Computed values

Compound & Space group & Method & Single-crystal elastic constant C44 [GPa] & Poisson's ratio (Voigt–Reuss–Hill average) & Isotropic aggregate V$_P$ [km/s] & Polycrystalline shear wave velocity [km/s] & Elastic-constant Debye temperature T$_D$ [K] \\
\hline
Co1 In3 Ni2 & P4/mmm & SevenNet-0 (machine-learned potential) & 32.22 & 0.452 & 4.016 & 1.189 & 161.9 \\